When AlRu4Ti5 in P4/mmm is calculated with MACE-MPA-0 (machine-learned potential), the volume is 14.9 Å³ per atom.
We ran HSE06 hybrid DFT on Al2CaSe4 (100) in I422 (3.7 Å film) and found that its ionization potential is 6.55 eV.
When neutral As on the In site (As_In) (site 1 of 6) in ordered InP0.875As0.125 in Amm2 (32-atom cell, from the pure elements) is calculated with DFT (PBEsol), the defect formation energy is 1.85 eV.
We ran r²SCAN+SOC on the neutral Nb vacancy (V_Nb) (site 2 of 3) in Mo6Nb5Ti in Immm (24-atom cell, from the pure elements) (remark: doubtful: it includes the strain energy of another functional's geometry) and found that its defect formation energy is 4.48 eV.
We ran HSE06@PBE on GeSb4SnTe8 in C2/m and found that its computed band gap is 0.51 eV.
When Ag2Ga4La3 in C2/m is calculated with PET-OMat-S (machine-learned potential), the shear modulus (Hill average) is 33.14 GPa, the Young's modulus (Hill average) is 83.71 GPa, the Poisson's ratio (Hill average) is 0.263, the longitudinal speed of sound in a polycrystal is 3.839 km/s, the transverse speed of sound in a polycrystal is 2.177 km/s and the elastic Debye temperature is 249.7 K.
When a neutral Al vacancy (site 2 of 3) in Ba2MgGa3Al4 in P-4m2 (30-atom cell) is calculated with r2SCAN meta-GGA, the density of states within about 0.4 eV of the Fermi level is 0.283 states/eV per atom.
We ran r2SCAN meta-GGA on Ru substituting for Ga in chalcopyrite AgGaS2 in I-42d (1 in 10) and found that its substitution energy is 2.92 eV.